Simulation summary

CaSn(BO₃)₂ (space group R-3), (10-17) slab / r²SCAN / surface formation energy 1.05 J m-2
Rb₃ReO₅ (space group P2₁), (010) slab / r²SCAN / surface formation energy 0.27 J m-2
Ba₂Pd (space group I4₁/amd), (001) slab / r²SCAN / surface formation energy 0.38 J m-2
Na₂CdSnS₄ (space group Pmn2₁), (110) slab / r2SCAN+rVV10 / surface formation energy 0.33 J m-2